formula	symmetry	system	method	average volume per atom [Å³ per atom]
ordered Ga0.375Al0.625As	P3m1, #156	P3m1 configuration, 12% heteroatomic pairs	MACE-MPA-0+D3(BJ) (machine-learned potential)	22.9
ordered Y3Sc0.5In0.5N4	R-3m, #166	-	LAK	14.4